SevenNet-0 (machine-learned potential) gives PbSr3Se4 (#123) (remark: without LO-TO splitting) a highest phonon wavenumber at q = 0 (without LO–TO splitting) of 140 cm-1. PBEsol predicts that LiAgSrSi2 (#119) (remark: without LO-TO splitting) has a highest phonon wavenumber at q = 0 (without LO–TO splitting) of 407 cm-1. SevenNet-l3i5 (machine-learned potential) gives MoZr3Hf2N6 (#189) (remark: without LO-TO splitting) a highest phonon wavenumber at q = 0 (without LO–TO splitting) of 678 cm-1. PBEsol predicts that Pd2Hf (#71) (constrained to the TaPd2 lattice) (remark: without LO-TO splitting) has a highest phonon wavenumber at q = 0 (without LO–TO splitting) of 204 cm-1. PBEsol predicts that B2NP (P-4m2) (remark: without LO-TO splitting) has a highest phonon wavenumber at q = 0 (without LO–TO splitting) of 974 cm-1. PET-OMat-S (machine-learned potential) gives AlTi2Mo (#225) (constrained to the MoMn2Al lattice) (remark: without LO-TO splitting) a highest phonon wavenumber at q = 0 (without LO–TO splitting) of 445 cm-1. rev-vdW-DF2 predicts that SrBaPH (#186) (remark: without LO-TO splitting) has a highest phonon wavenumber at q = 0 (without LO–TO splitting) of 885 cm-1. LDA gives AlNbTaTi (#216) (constrained to the TiTaMoAl lattice) (remark: without LO-TO splitting) a highest phonon wavenumber at q = 0 (without LO–TO splitting) of 335 cm-1.